First-principles data

Crystal, Symmetry, Case, Functional, Remark, Result
AlIn₄PAs₄, No. 160, "(112̄0) facet, 6.4 Å film", DFT (r2SCAN), -, ionization potential (IP) 5.3 eV
CdSbS2Cl, Pnma, -, LAK, doubtful: it includes the strain energy of another functional's geometry, E_form -0.8 eV atom⁻¹
SnGe₃SSe₃, No. 160, "free-standing 2D crystal, 1 layer", DFT (LDA), doubtful, WF 5.3 eV
zinc tin arsenide, No. 156, "neutral Zn self-interstitial, 36-atom cell", DFT-PBE, -, maximum displacement of a host atom from its unrelaxed position 0.109 Å
intermetallic Ru₂IrCo, No. 139, -, SevenNet-l3i5 (machine-learned potential), -, bulk modulus K 290 GPa
VAsBr, No. 156, "free-standing 2D crystal, 3 layers", DFT (LDA), -, density of states within about 0.2 eV of the Fermi energy 1.004 states/eV per atom; spin polarization ratio near the Fermi energy 2.39 %; highest spin moment of any atom 0.134 μ_B
Mg₃Zn₂O₅ (magnesium zinc oxide), No. 12, "(1 0 0) facet, 17.3 Å film", SevenNet-0 (machine-learned potential), -, surface energy γ 2.2 J m-2
dititanium carbide, No. 141, "P on the C site, 1 in 8", MACE-MPA-0 (machine-learned potential), -, ΔE_sub 0.7 eV
AgTe₂Se, No. 139, -, DFT-PBEsol, -, density of states within about 0.4 eV of the Fermi energy 0.406 states/eV per atom; highest phonon frequency at q = 0 for the cell used in the calculation 152.1 1/cm
Eu4SeS3, Pm-3m, -, PW91, doubtful, density of states within about 0.4 eV of the Fermi energy 0.841 states/eV per atom; spin polarization ratio near the Fermi energy 80.65 %
intermetallic PdSn, No. 62, "(1 0 0) facet, 9.1 Å film", DFT-PBEsol, -, surface energy γ 1.4 J m-2
Al₈As₂PN₅, No. 21, far pair, DFT-PBE, doubtful, pair association energy (negative favors association) 0.576 eV
intermetallic Al₂Cu, No. 164, "Sn on the Al site, 1 in 18", optB88-vdW, -, density of states within about 0.4 eV of the Fermi energy 0.259 states/eV per atom
Mo₂W₂SeTe₇, No. 6, "neutral missing Mo atom (next to 6 Te and 2 W), 24-atom cell, from the pure elements", PET-OMat-S (machine-learned potential), doubtful: it includes the strain energy of another functional's geometry, defect formation energy 1.9 eV
Si6C5Ge, P1, "Sb substituting for Ge, 1 in 4", DFT (r2SCAN), doubtful: it includes the strain energy of another functional's geometry, ΔE_sub 2.6 eV
Sb2SSeTe, R3m, "neutral S interstitial, 35-atom cell, from the pure elements", PBE+D3, doubtful: it includes the strain energy of another functional's geometry, defect formation energy 1.4 eV
molybdenum mononitride, No. 194, "neutral missing Mo atom (site 2 of 2), 32-atom cell", DFT (LDA), "doubtful: the average over energy may be far from the value at the Fermi level itself, and can even change the other way", density of states within about 0.4 eV of the Fermi energy 0.403 states/eV per atom
zirconium nitride, No. 194, "(101̄0) facet, 5.5 Å film", DFT-PBE, -, density of states within about 0.2 eV of the Fermi energy 0.426 states/eV per atom
InGaAlSb₃ (indium gallium aluminum antimonide), No. 44, "(0 1 0) facet, 4.4 Å film", DFT-PBEsol, -, CBM depth below vacuum 4.1 eV
NaBiZr2O6, C2/m, -, DFT-PBEsol, doubtful: it includes the strain energy of another functional's geometry, E_form -2.6 eV atom⁻¹
intermetallic Ag₃Pt, No. 221, "(1 1 1) facet, 6.9 Å film", DFT-PBEsol, -, average distance from each atom to its closest neighbor 2.800 Å; distance between the top and bottom atomic planes of the slab 4.671 Å; smallest interatomic separation 2.761 Å
ScCuSi (scandium copper silicide), No. 157, "neutral Cu on the Sc site, 27-atom cell, from the pure elements", DFT-PBEsol, -, defect formation energy 2.6 eV
Pt2GeSi, P21/m, "(010) surface, 7.3 Å film", DFT (LDA), -, density of states within about 0.2 eV of the Fermi energy 0.377 states/eV per atom
Mg₃PAs, No. 25, -, DFT-PBEsol, -, lattice parameter a 4.230 Å; b lattice parameter 4.333 Å; length of lattice vector c 6.202 Å; density 2.612 g/cc; average distance from each atom to its closest neighbor 2.608 Å; mean P–neighbor distance (6 nearest neighbors) 2.605 Å